DFT results

When the (001) surface of FeB-type TiSi (Pnma) (10.0 Å film) is calculated with SevenNet-l3i5 (machine-learned potential), the surface formation energy is 2.36 J m⁻².
When PtTiSi2 (Pmn21, no. 31) is calculated with MACE-MPA-0 (machine-learned potential) (remark: without LO-TO splitting), the top zone-centre optical mode is 311 cm-1.
We ran GGA-PBEsol on AlGaCo2 (P4/mmm, no. 123) and found that its V/N is 11.3 Å3/atom.
We ran LDA on a neutral Nb-on-vanadium antisite defect (Nb(V)) in VNbTaN3 (P3m1, no. 156) (24-atom cell) and found that its average nearest-neighbor outward relaxation at the defect site is 0.043 Å and its largest host-atom relaxation distance is 0.046 Å.
When SnSi3C4 (P-43m) is calculated with PET-OMAD-S (machine-learned potential), the G_VRH is 144.9 GPa, the VRH Young's modulus is 347.0 GPa, the frequency of the highest optical mode at Γ in the computed cell is 818.9 cm-1, the enthalpy of mixing ΔH_mix from the F-43m end members SiC and SnC is 95.22 meV per atom, the Poisson's ratio νH in the Hill approximation is 0.197 and the empirical Vickers hardness estimate is 21.88 GPa.
When a (111)-oriented OsMg2H6 surface (Fm-3m, no. 225) (7.6 Å film) is calculated with SCAN, the IP is 5.28 eV.
When a (0001)-oriented GaInO3 surface (R-3, no. 148) (14.0 Å film) is calculated with HSE06@PBE, the IP is 7.34 eV.
As measured, Ti (P63/mmc) has a work function of 4.33 eV (clean surface in vacuum). When a (11-20)-oriented Ti surface (P6/mmm, no. 191) (6.9 Å film) is calculated with LDA, the work function φ is 4.36 eV.
We ran r2SCAN+rVV10 on Nb at the Mo position (NbMo) (site 2 of 2) in Mo3TiS8 (P-6m2, no. 187) (16.7% Nb) and found that its unit-cell edge length a is 3.231 Å, its cell parameter along the c axis is 24.57 Å, its mean dopant-site bond length (CN = 6) is 2.450 Å and its ΔV_atom/V_atom is 1.053 %.
We ran PBE+D3(BJ) on an isolated sheet of NbOSe (P63mc, no. 186) (2 layers) and found that its cleavage energy is 0.53 J m⁻².
When a (001)-oriented rocksalt BiSc surface (11.9 Å film) is calculated with BLYP, the calculated bandgap energy is 0.00 eV.
We ran PBE+D3 on an isolated sheet of As2Te3 (C2/m, no. 12) (1 layer) and found that its electron affinity is 4.05 eV.